Ar bound to the Ti vacancy in TiAl₃ (titanium trialuminide) in I4/mmm (Ar adjacent to 12 Al) was studied in r²SCAN, where its closest Ar-Al contact equals 2.70 Å and its off-centre distance of argon from the closest ideal titanium site (vacated) equals 0.64 Å.